| Formula | Case | Functional | Remark | Lowest principal component of the activation elastic dipole tensor, transition state minus the orientation average of the ground state (positive if the crystal expands) [eV] | Second-largest eigenvalue of the migration dipole tensor P$_{sad}$ − ⟨P$_{gs}$⟩, ground state averaged over its orientations, positive sign for dilation [eV] | Largest eigenvalue of ΔP$_{ij}$ = P$_{ij}$(saddle) − ⟨P$_{ij}$(ground state)⟩ averaged over orientations (positive for lattice expansion) [eV] |
|---|---|---|---|---|---|---|
| bixbyite yttrium(III) oxide | Na interstitial migration, path: the lowest for long-range travel, charge +1 | PBEsol | a rival form or path lies close; not checked against measurements | -3.2 | 6.1 | 7.2 |